## ScInN2 (R-3m)
PBEsol results
static k value: 42.6

## rock-salt LuSe (Fm-3m)
PBE results
DOS within ~0.2 eV of EF: 0.489 states/eV per atom
average Fermi velocity: 8.402 10⁵ m/s

## trigonal HfZrSe3Te (P3m1), +1% equibiaxial strain in (0001)
r²SCAN+D3(BJ) results
(0001) out-of-plane strain: -0.500 %

## SrCaFe2O4 (I4/mmm)
PBE results
formation enthalpy: -1.96 eV/atom

## L10 NiFe, +1.2% equibiaxial strain in (001)
PBEsol results
DOS within ~0.2 eV of EF: 0.641 states/eV per atom
average Fermi velocity: 4.576 10⁵ m/s
spin polarization near the Fermi level: -39.31 %
largest atomic spin magnetic moment: 2.569 μ_B
E(ε) − E(0): 2.590 meV atom⁻¹
half-trace of the in-plane stress tensor (compression negative): 3.309 GPa
measured: unstrained Fe0.5Ni0.5 (alloy, Fm-3m): ordered moment = 2.54 μB (single crystal, for Fe, 300 K, disordered, neutron scattering)

## monoclinic PtPd2IrSi4 (Pm)
SevenNet-l3i5 (machine-learned potential) results
bulk modulus B: 164 GPa

## hexagonal Al2SbF (P-6m2), with the lattice vectors of Ga2SbF
rev-vdW-DF2 results
DOS within ~0.2 eV of EF: 0.546 states/eV per atom

## monoclinic Sc3AlO6 (Cm)
PBEsol results
electron band mass: 1.54 m_e